crystal; symmetry; case; theory; remark; result
CaMgGe; P-62m; mobile electrons; HSE06+SOC; -; "Seebeck coefficient S at T = 900 K and doping concentration 1e+18 cm⁻³ -140 μV K⁻¹; Seebeck coefficient S at T = 900 K and doping concentration 1e+19 cm⁻³ -258 μV K⁻¹; Seebeck coefficient S at T = 900 K and doping concentration 1e+20 cm⁻³ -210 μV K⁻¹; Seebeck coefficient S at T = 900 K and doping concentration 1e+21 cm⁻³ -115 μV K⁻¹"
ZnSb2F12 (zinc hexafluoroantimonate); P-1; p-type conduction; r²SCAN+SOC; The holes are so heavy that they may hop rather than move in bands, which the calculation assumes; "Seebeck coefficient S at T = 900 K and doping concentration 1e+18 cm⁻³ 915 μV K⁻¹; Seebeck coefficient S at T = 900 K and doping concentration 1e+19 cm⁻³ 716 μV K⁻¹; Seebeck coefficient S at T = 900 K and doping concentration 1e+20 cm⁻³ 518 μV K⁻¹; Seebeck coefficient S at T = 900 K and doping concentration 1e+21 cm⁻³ 320 μV K⁻¹"
BaAl2Te4; P4/nbm; p-type conduction; r²SCAN+SOC; -; "Seebeck coefficient S at T = 900 K and doping concentration 1e+18 cm⁻³ 682 μV K⁻¹; Seebeck coefficient S at T = 900 K and doping concentration 1e+19 cm⁻³ 484 μV K⁻¹; Seebeck coefficient S at T = 900 K and doping concentration 1e+20 cm⁻³ 288 μV K⁻¹; Seebeck coefficient S at T = 900 K and doping concentration 1e+21 cm⁻³ 102 μV K⁻¹"
NaBaP; P-62m; electrons; r²SCAN+SOC; -; "Seebeck coefficient S at T = 900 K and doping concentration 1e+18 cm⁻³ -560 μV K⁻¹; Seebeck coefficient S at T = 900 K and doping concentration 1e+19 cm⁻³ -364 μV K⁻¹; Seebeck coefficient S at T = 900 K and doping concentration 1e+20 cm⁻³ -181 μV K⁻¹; Seebeck coefficient S at T = 900 K and doping concentration 1e+21 cm⁻³ -63 μV K⁻¹"
Ga2Te3; Cc; electrons; r²SCAN+SOC; The undoped crystal's own electrons and holes change the coefficient by 10 μV/K or more up to 10¹⁸ per cm³ at 900 K, and the second set's often at heavier doping and lower temperature too. Those values hang on the gap, and on giving electrons and holes the same relaxation time. r2SCAN usually makes a gap too narrow. HSE06 gives these bands a gap of 1.15 eV; "Seebeck coefficient S at T = 900 K and doping concentration 1e+18 cm⁻³ -469 μV K⁻¹; Seebeck coefficient S at T = 900 K and doping concentration 1e+19 cm⁻³ -463 μV K⁻¹; Seebeck coefficient S at T = 900 K and doping concentration 1e+20 cm⁻³ -277 μV K⁻¹; Seebeck coefficient S at T = 900 K and doping concentration 1e+21 cm⁻³ -123 μV K⁻¹"
BaLaCuTe2Se; Cmcm; p-type conduction; r²SCAN+SOC; The undoped crystal's own electrons and holes change the coefficient by 10 μV/K or more up to 10¹⁸ per cm³ at 900 K, and the second set's often at heavier doping and lower temperature too. Those values hang on the gap, and on giving electrons and holes the same relaxation time. r2SCAN usually makes a gap too narrow. HSE06 gives these bands a gap of 1.22 eV; "Seebeck coefficient S at T = 900 K and doping concentration 1e+18 cm⁻³ 508 μV K⁻¹; Seebeck coefficient S at T = 900 K and doping concentration 1e+19 cm⁻³ 458 μV K⁻¹; Seebeck coefficient S at T = 900 K and doping concentration 1e+20 cm⁻³ 269 μV K⁻¹; Seebeck coefficient S at T = 900 K and doping concentration 1e+21 cm⁻³ 113 μV K⁻¹"
Rb2Pd(NO2)2Cl2; Cmce; mobile electrons; r²SCAN+SOC; -; "Seebeck coefficient S at T = 900 K and doping concentration 1e+18 cm⁻³ -802 μV K⁻¹; Seebeck coefficient S at T = 900 K and doping concentration 1e+19 cm⁻³ -604 μV K⁻¹; Seebeck coefficient S at T = 900 K and doping concentration 1e+20 cm⁻³ -405 μV K⁻¹; Seebeck coefficient S at T = 900 K and doping concentration 1e+21 cm⁻³ -206 μV K⁻¹"
SnB2O3F2; P31m; p-type conduction; HSE06+SOC; -; "Seebeck coefficient S at T = 900 K and doping concentration 1e+18 cm⁻³ 803 μV K⁻¹; Seebeck coefficient S at T = 900 K and doping concentration 1e+19 cm⁻³ 604 μV K⁻¹; Seebeck coefficient S at T = 900 K and doping concentration 1e+20 cm⁻³ 407 μV K⁻¹; Seebeck coefficient S at T = 900 K and doping concentration 1e+21 cm⁻³ 217 μV K⁻¹"
Mg3CdSe4; P-43m; mobile electrons; HSE06+SOC; -; "Seebeck coefficient S at T = 900 K and doping concentration 1e+18 cm⁻³ -426 μV K⁻¹; Seebeck coefficient S at T = 900 K and doping concentration 1e+19 cm⁻³ -235 μV K⁻¹; Seebeck coefficient S at T = 900 K and doping concentration 1e+20 cm⁻³ -84 μV K⁻¹"
CaNb2F12; C2; p-type conduction; r²SCAN+SOC; The holes are so heavy that they may hop rather than move in bands, which the calculation assumes; "Seebeck coefficient S at T = 900 K and doping concentration 1e+18 cm⁻³ 979 μV K⁻¹; Seebeck coefficient S at T = 900 K and doping concentration 1e+19 cm⁻³ 781 μV K⁻¹; Seebeck coefficient S at T = 900 K and doping concentration 1e+20 cm⁻³ 583 μV K⁻¹; Seebeck coefficient S at T = 900 K and doping concentration 1e+21 cm⁻³ 384 μV K⁻¹"
BaSrAuN; Cmcm; p-type conduction; r²SCAN+SOC; The undoped crystal's own electrons and holes change the coefficient by 10 μV/K or more up to 10¹⁹ per cm³ at 300 K, up to 10²⁰ at 600 K and up to 10²¹ at 900 K, and the second set's often at heavier doping and lower temperature too. Those values, of which some even have their sign reversed, hang on the gap, and on giving electrons and holes the same relaxation time. r2SCAN usually makes a gap too narrow. HSE06 gives these bands a gap of 0.13 eV; "Seebeck coefficient S at T = 900 K and doping concentration 1e+18 cm⁻³ -91 μV K⁻¹; Seebeck coefficient S at T = 900 K and doping concentration 1e+19 cm⁻³ -81 μV K⁻¹; Seebeck coefficient S at T = 900 K and doping concentration 1e+20 cm⁻³ 33 μV K⁻¹; Seebeck coefficient S at T = 900 K and doping concentration 1e+21 cm⁻³ 150 μV K⁻¹"
Mo3Al8; C2/m; p-type conduction; r²SCAN+SOC; The undoped crystal's own electrons and holes change the coefficient by 10 μV/K or more up to 10²⁰ per cm³ at 300 K, up to 10²¹ at 600 K and up to 10²¹ at 900 K, and the second set's often at heavier doping and lower temperature too. Those values, of which some even have their sign reversed, hang on the overlap, and on giving electrons and holes the same relaxation time. HSE06 gives these bands a gap of 0.18 eV; "Seebeck coefficient S at T = 900 K and doping concentration 1e+18 cm⁻³ -58 μV K⁻¹; Seebeck coefficient S at T = 900 K and doping concentration 1e+19 cm⁻³ -56 μV K⁻¹; Seebeck coefficient S at T = 900 K and doping concentration 1e+20 cm⁻³ -39 μV K⁻¹; Seebeck coefficient S at T = 900 K and doping concentration 1e+21 cm⁻³ 78 μV K⁻¹"
BaSrAg2P2; P-3m1; p-type conduction; r²SCAN+SOC; The undoped crystal's own electrons and holes change the coefficient by 10 μV/K or more up to 10¹⁹ per cm³ at 600 K and up to 10¹⁹ at 900 K, and the second set's often at heavier doping and lower temperature too. Those values hang on the gap, and on giving electrons and holes the same relaxation time. r2SCAN usually makes a gap too narrow. HSE06 gives these bands a gap of 0.72 eV; "Seebeck coefficient S at T = 900 K and doping concentration 1e+18 cm⁻³ 141 μV K⁻¹; Seebeck coefficient S at T = 900 K and doping concentration 1e+19 cm⁻³ 196 μV K⁻¹; Seebeck coefficient S at T = 900 K and doping concentration 1e+20 cm⁻³ 156 μV K⁻¹"
YInO3 (yttrium indate); R-3c; p-type conduction; r²SCAN+SOC; -; "Seebeck coefficient S at T = 900 K and doping concentration 1e+18 cm⁻³ 827 μV K⁻¹; Seebeck coefficient S at T = 900 K and doping concentration 1e+19 cm⁻³ 629 μV K⁻¹; Seebeck coefficient S at T = 900 K and doping concentration 1e+20 cm⁻³ 431 μV K⁻¹; Seebeck coefficient S at T = 900 K and doping concentration 1e+21 cm⁻³ 233 μV K⁻¹"
NaSr3Be3(BO3)3F4; R3m; holes; HSE06+SOC; -; "Seebeck coefficient S at T = 900 K and doping concentration 1e+18 cm⁻³ 744 μV K⁻¹; Seebeck coefficient S at T = 900 K and doping concentration 1e+19 cm⁻³ 546 μV K⁻¹; Seebeck coefficient S at T = 900 K and doping concentration 1e+20 cm⁻³ 348 μV K⁻¹; Seebeck coefficient S at T = 900 K and doping concentration 1e+21 cm⁻³ 150 μV K⁻¹"
half-Heusler TiIrSb; F-43m; holes; HSE06+SOC; -; "Seebeck coefficient S at T = 900 K and doping concentration 1e+18 cm⁻³ 748 μV K⁻¹; Seebeck coefficient S at T = 900 K and doping concentration 1e+19 cm⁻³ 551 μV K⁻¹; Seebeck coefficient S at T = 900 K and doping concentration 1e+20 cm⁻³ 356 μV K⁻¹; Seebeck coefficient S at T = 900 K and doping concentration 1e+21 cm⁻³ 186 μV K⁻¹"
β-La2WO6; P212121; mobile electrons; hybrid DFT (HSE06); The electrons are so heavy that they may hop rather than move in bands, which the calculation assumes; "Seebeck coefficient S at T = 900 K and doping concentration 1e+18 cm⁻³ -795 μV K⁻¹; Seebeck coefficient S at T = 900 K and doping concentration 1e+19 cm⁻³ -596 μV K⁻¹; Seebeck coefficient S at T = 900 K and doping concentration 1e+20 cm⁻³ -398 μV K⁻¹; Seebeck coefficient S at T = 900 K and doping concentration 1e+21 cm⁻³ -199 μV K⁻¹"
Ca2CdAs2; Cmc21; mobile electrons; HSE06+SOC; -; "Seebeck coefficient S at T = 900 K and doping concentration 1e+18 cm⁻³ -546 μV K⁻¹; Seebeck coefficient S at T = 900 K and doping concentration 1e+19 cm⁻³ -356 μV K⁻¹; Seebeck coefficient S at T = 900 K and doping concentration 1e+20 cm⁻³ -205 μV K⁻¹; Seebeck coefficient S at T = 900 K and doping concentration 1e+21 cm⁻³ -95 μV K⁻¹"
ZnWO4 (zinc tungsten oxide); P21/c; p-type conduction; r²SCAN+SOC; The undoped crystal's own electrons and holes change the coefficient by 10 μV/K or more up to 10¹⁸ per cm³ at 900 K, and the second set's often at heavier doping and lower temperature too. Those values hang on the gap, and on giving electrons and holes the same relaxation time. r2SCAN usually makes a gap too narrow. HSE06 gives these bands a gap of 2.03 eV; "Seebeck coefficient S at T = 900 K and doping concentration 1e+18 cm⁻³ 618 μV K⁻¹; Seebeck coefficient S at T = 900 K and doping concentration 1e+19 cm⁻³ 470 μV K⁻¹; Seebeck coefficient S at T = 900 K and doping concentration 1e+20 cm⁻³ 283 μV K⁻¹; Seebeck coefficient S at T = 900 K and doping concentration 1e+21 cm⁻³ 146 μV K⁻¹"
ReTeS; F-43m; p-type conduction; r²SCAN+SOC; The undoped crystal's own electrons and holes change the coefficient by 10 μV/K or more up to 10¹⁹ per cm³ at 300 K, up to 10¹⁹ at 600 K and up to 10²⁰ at 900 K, and the second set's often at heavier doping and lower temperature too. Those values hang on the gap, and on giving electrons and holes the same relaxation time. r2SCAN usually makes a gap too narrow. HSE06 gives these bands a gap of 0.43 eV; "Seebeck coefficient S at T = 900 K and doping concentration 1e+18 cm⁻³ 123 μV K⁻¹; Seebeck coefficient S at T = 900 K and doping concentration 1e+19 cm⁻³ 128 μV K⁻¹; Seebeck coefficient S at T = 900 K and doping concentration 1e+20 cm⁻³ 145 μV K⁻¹; Seebeck coefficient S at T = 900 K and doping concentration 1e+21 cm⁻³ 66 μV K⁻¹"
Ca5Al6O14; Cmc21; electrons; r²SCAN+SOC; -; "Seebeck coefficient S at T = 900 K and doping concentration 1e+18 cm⁻³ -535 μV K⁻¹; Seebeck coefficient S at T = 900 K and doping concentration 1e+19 cm⁻³ -338 μV K⁻¹; Seebeck coefficient S at T = 900 K and doping concentration 1e+20 cm⁻³ -157 μV K⁻¹"
cubic SrTiO3; Pm-3m; electrons; HSE06+SOC; -; "Seebeck coefficient S at T = 900 K and doping concentration 1e+18 cm⁻³ -746 μV K⁻¹; Seebeck coefficient S at T = 900 K and doping concentration 1e+19 cm⁻³ -548 μV K⁻¹; Seebeck coefficient S at T = 900 K and doping concentration 1e+20 cm⁻³ -351 μV K⁻¹; Seebeck coefficient S at T = 900 K and doping concentration 1e+21 cm⁻³ -166 μV K⁻¹"
Ag6SbAsS6; R3; p-type conduction; HSE06+SOC; -; "Seebeck coefficient S at T = 900 K and doping concentration 1e+18 cm⁻³ 564 μV K⁻¹; Seebeck coefficient S at T = 900 K and doping concentration 1e+19 cm⁻³ 367 μV K⁻¹; Seebeck coefficient S at T = 900 K and doping concentration 1e+20 cm⁻³ 181 μV K⁻¹; Seebeck coefficient S at T = 900 K and doping concentration 1e+21 cm⁻³ 47 μV K⁻¹"
La2CrO6; C2/c; electrons; r²SCAN+SOC; The electrons are so heavy that they may hop rather than move in bands, which the calculation assumes; "Seebeck coefficient S at T = 900 K and doping concentration 1e+18 cm⁻³ -900 μV K⁻¹; Seebeck coefficient S at T = 900 K and doping concentration 1e+19 cm⁻³ -702 μV K⁻¹; Seebeck coefficient S at T = 900 K and doping concentration 1e+20 cm⁻³ -503 μV K⁻¹; Seebeck coefficient S at T = 900 K and doping concentration 1e+21 cm⁻³ -304 μV K⁻¹"
Cu2O (red copper oxide); Imma; p-type conduction; r²SCAN+SOC; The undoped crystal's own electrons and holes change the coefficient by 10 μV/K or more up to 10²⁰ per cm³ at 300 K, up to 10²¹ at 600 K and up to 10²¹ at 900 K, and the second set's often at heavier doping and lower temperature too. Those values, of which some even have their sign reversed, hang on the overlap, and on giving electrons and holes the same relaxation time. r2SCAN can close a real gap. HSE06 gives these bands a gap of 0.80 eV; "Seebeck coefficient S at T = 900 K and doping concentration 1e+18 cm⁻³ -64 μV K⁻¹; Seebeck coefficient S at T = 900 K and doping concentration 1e+19 cm⁻³ -62 μV K⁻¹; Seebeck coefficient S at T = 900 K and doping concentration 1e+20 cm⁻³ -16 μV K⁻¹; Seebeck coefficient S at T = 900 K and doping concentration 1e+21 cm⁻³ 200 μV K⁻¹"
AgSn2TeS3; R-3m; p-type conduction; HSE06+SOC; -; "Seebeck coefficient S at T = 900 K and doping concentration 1e+18 cm⁻³ -79 μV K⁻¹; Seebeck coefficient S at T = 900 K and doping concentration 1e+19 cm⁻³ 86 μV K⁻¹; Seebeck coefficient S at T = 900 K and doping concentration 1e+20 cm⁻³ 292 μV K⁻¹; Seebeck coefficient S at T = 900 K and doping concentration 1e+21 cm⁻³ 111 μV K⁻¹"
CuGeSiP3; Cm; holes; HSE06+SOC; -; "Seebeck coefficient S at T = 900 K and doping concentration 1e+18 cm⁻³ -38 μV K⁻¹; Seebeck coefficient S at T = 900 K and doping concentration 1e+19 cm⁻³ 91 μV K⁻¹; Seebeck coefficient S at T = 900 K and doping concentration 1e+20 cm⁻³ 212 μV K⁻¹; Seebeck coefficient S at T = 900 K and doping concentration 1e+21 cm⁻³ 54 μV K⁻¹"
SrTiV2O8; C2/m; holes; r²SCAN+SOC; -; "Seebeck coefficient S at T = 900 K and doping concentration 1e+18 cm⁻³ 774 μV K⁻¹; Seebeck coefficient S at T = 900 K and doping concentration 1e+19 cm⁻³ 575 μV K⁻¹; Seebeck coefficient S at T = 900 K and doping concentration 1e+20 cm⁻³ 378 μV K⁻¹; Seebeck coefficient S at T = 900 K and doping concentration 1e+21 cm⁻³ 187 μV K⁻¹"
Mg3TiO2(BO3)2; Pmc21; mobile electrons; r²SCAN+SOC; The electrons are so heavy that they may hop rather than move in bands, which the calculation assumes; "Seebeck coefficient S at T = 900 K and doping concentration 1e+18 cm⁻³ -789 μV K⁻¹; Seebeck coefficient S at T = 900 K and doping concentration 1e+19 cm⁻³ -590 μV K⁻¹; Seebeck coefficient S at T = 900 K and doping concentration 1e+20 cm⁻³ -392 μV K⁻¹; Seebeck coefficient S at T = 900 K and doping concentration 1e+21 cm⁻³ -192 μV K⁻¹"
Sr2Zn3(PO4)2(TeO3)2; P21/c; p-type conduction; r²SCAN+SOC; The holes are so heavy that they may hop rather than move in bands, which the calculation assumes; "Seebeck coefficient S at T = 900 K and doping concentration 1e+18 cm⁻³ 814 μV K⁻¹; Seebeck coefficient S at T = 900 K and doping concentration 1e+19 cm⁻³ 615 μV K⁻¹; Seebeck coefficient S at T = 900 K and doping concentration 1e+20 cm⁻³ 416 μV K⁻¹; Seebeck coefficient S at T = 900 K and doping concentration 1e+21 cm⁻³ 215 μV K⁻¹"
TaIrSi; Pnma; p-type conduction; HSE06+SOC; -; "Seebeck coefficient S at T = 900 K and doping concentration 1e+18 cm⁻³ -8 μV K⁻¹; Seebeck coefficient S at T = 900 K and doping concentration 1e+19 cm⁻³ -8 μV K⁻¹; Seebeck coefficient S at T = 900 K and doping concentration 1e+20 cm⁻³ -7 μV K⁻¹; Seebeck coefficient S at T = 900 K and doping concentration 1e+21 cm⁻³ 1 μV K⁻¹"
Li2In2GeS6; Cc; mobile electrons; r²SCAN+SOC; -; "Seebeck coefficient S at T = 900 K and doping concentration 1e+18 cm⁻³ -540 μV K⁻¹; Seebeck coefficient S at T = 900 K and doping concentration 1e+19 cm⁻³ -344 μV K⁻¹; Seebeck coefficient S at T = 900 K and doping concentration 1e+20 cm⁻³ -162 μV K⁻¹"